DFT results

PBEsol run on InAl4P4As [#82] finished: hole eff. mass (directional harmonic avg.) = 0.296 mₑ, modulus of rigidity (Hill average) = 41.56 GPa, isotropic Young's modulus in the Voigt–Reuss–Hill (VRH) scheme = 106.2 GPa, elastic constant C11 = 126.3 GPa, elastic constant C12 = 51.43 GPa
HSE06 run on NaAs3O4I2 [#38], at 2 GPa finished: unit-cell edge length a = 5.141 Å, b lattice parameter = 5.177 Å, lattice constant c = 12.74 Å, density ρ = 5.538 g/cm³, mean nearest-neighbor separation = 2.247 Å, shortest O nearest-neighbour distance = 1.930 Å
r²SCAN+D3(BJ) run on NbMo3Se7Te [#156], (0001)-plane biaxial strain: +1% (remark: doubtful: the average over energy may be far from the value at the Fermi level itself, and can even change the other way) finished: density of electronic states g(E) within roughly 0.4 eV on either side of the Fermi level = 0.243 states/eV per atom
HSE06+D3(BJ) run on C12H12S4 [P21/c], at 3 GPa finished: calculated Eg = 2.0 eV
vdW-DF-cx run on TiNb3S4Se4 [P3m1], at 6 GPa finished: density of electronic states g(E) within roughly 0.4 eV on either side of the Fermi level = 0.609 states/eV per atom, maximum local spin moment = 0.002 Bohr magnetons
r²SCAN run on Y5AgSe8 [#82] finished: threshold energy for strong absorption (10 per micrometer) = 2.570 eV, reflectance (589 nm) = 31.22 %, refractive index n (λ = 589 nm) = 3.531, extinction coefficient k at 589 nm = 0.058, refractive index n (λ = 193 nm) = 1.876, extinction coefficient k at 193 nm = 1.928
PET-MAD-S 1.6 (machine-learned potential) run on HgZn3S2Se2 [Pmm2] finished: heat of formation = -0.8 eV per atom
PBEsol run on CuAlW2O8 [#164] finished: refractive index n (λ = 193 nm) = 2.320, extinction coefficient k at 193 nm = 0.776, zero-frequency electronic refractive index (directional average) = 2.105